Compound; Space group; System; Method; Remark; Result
Fe₄PdNi₇; P1̄; (001) facet, 12.3 Å thick; PBEsol; -; "DOS near E_F (about ±0.2 eV) 1.037 states/eV per atom; degree of spin polarisation around E_F -66.91 %; largest single-site spin moment (m_max) 2.929 μ_B"
Ca3MgCuSe5; Imm2; -; PBEsol; -; DOS near E_F (about ±0.4 eV) 0.412 states/eV per atom
SnSiN2; Ima2; -; PBEsol; -; m_e* 0.31 mₑ
In₄P₃As; Pmm2; Se replacing As, sublattice concentration 1/4; r2SCAN; -; energy of substitution 0.39 eV
Cd₄HgS₃Te₂; Cm; neutral S vacancy (site 1 of 3), 30-atom cell, μ_i = μ_i(pure element); r2SCAN; -; E_f 3.00 eV
Al₅P₂AsSb₂; Imm2; (100) facet, 6.1 Å thick; HSE06; -; "⟨d_NN⟩ 2.428 Å; slab thickness between the outermost nuclei 4.793 Å; minimum nearest-neighbour distance 2.323 Å"
ScSe (scandium monoselenide); P6̄m2; (112̄0) facet, 12.6 Å thick; r2SCAN; -; surface energy 0.82 J m-2
Ca₃Mg₄; P6₃/m; (0001) facet, 8.2 Å thick; HSE06; doubtful: it includes the strain energy of another functional's geometry; surface energy 0.54 J m-2